Calculated properties

| formula | symmetry | case | functional | remark | Li–Si stretching force constant for the nearest Si atom [eV/Å²] | Li–Si stretching force constant for the 2nd to 4th nearest Si atoms [eV/Å²] |
|---|---|---|---|---|---|---|
| diamond cubic Si | Fd-3m | Li on Si's site, charge -1, 2 unpaired electrons | hybrid DFT (HSE06) | rough, as its electronic state depends on the k-points; rough, as an atom is too loosely held to be harmonic | 3.9 | 3.3 |